Simulation summary

W2VSnS8 (Imm2, No. 44), -1.5% biaxial strain in the (010) plane / HSE12s / net magnetization: 0.12 μB per atom
cobalt dichloride (P-3m1, No. 164) / SCAN+rVV10 / maximum spin magnetic moment on a single atom: 2.634 Bohr magnetons / structural energy difference relative to the R-3m form: -0.02 meV per atom [experimental value: CoCl2 (rhombohedral, R-3m): ordered moment 3.1 μB (for Co, neutron diffraction)]
Mg3Lu4Ga (P4/mmm) / r2SCAN / reflectivity at 589 nm: 59.42 % / real refractive index (589 nm): 2.229 / 589 nm extinction coefficient: 3.398 / real refractive index (193 nm): 1.360 / 193 nm extinction coefficient: 1.879
ordered Ba0.5Ca0.5Y2O4 (F-43m, No. 216) / MACE-MPA-0 (machine-learned potential) / VRH shear modulus G: 38.61 GPa / VRH-averaged elastic modulus E: 103.4 GPa / elastic tensor component C11: 142.6 GPa / elastic tensor component C12: 89.71 GPa / elastic tensor component C44: 49.79 GPa / νH: 0.339
CoPtAs (P4/nmm, No. 129) / MACE-MPA-0 (machine-learned potential) (remark: without LO-TO splitting) / highest Γ-point phonon frequency: 281 cm-1
Cs3InF6 (I4/mmm, No. 139) / PBEsol / computed Eg^dir: 5.216 eV
Ga3AlN3P (R3m, No. 160) / r2SCAN / hole effective mass mh* harmonically averaged over directions: 0.379 mₑ
thortveitite-type scandium digermanate (C2/m, No. 12), at 3 GPa / PBEsol / median energy of optical excitations: 8.635 eV
Cu2HgGeSe3Te (Amm2) / PBEsol / heat of formation: -0.17 eV per atom
cadmium hexafluorozirconate (P-31c, No. 163), -1.5% biaxial strain in the (0001) plane, other dimensions held / CAM-B3LYP / computed Eg^dir: 11.36 eV
CaZr2Mo (P4/mmm, No. 123) / revTPSS / mean density of states in a window of roughly ±0.2 eV centred on EF: 0.938 states/eV per atom / avg. Fermi velocity vF: 2.397 10⁵ m/s
ordered TiTa0.5Nb0.5NiSi5 (I4/mmm, No. 139) / PBEsol / volume: 13.8 A^3/atom
Sr4Au3Sb (I4/mmm), -2% biaxial strain in the (001) plane / r2SCAN / mean density of states in a window of roughly ±0.2 eV centred on EF: 0.541 states/eV per atom / E(ε) − E(0): 5.753 meV per atom / average in-plane stress (tensile positive): -1.617 GPa
ordered Ga0.875Al0.125S (P3m1, No. 156), -1% biaxial strain in the (0001) plane / rVV10 / me*: 0.53 mₑ
C2HCl5 (Pnma, No. 62), at 1.5 GPa / r2SCAN+D3(BJ) / volume: 19.0 A^3/atom
Zr3PdSi3 (C2/m, No. 12) / PET-OMat-S (machine-learned potential) / bulk modulus K: 147 GPa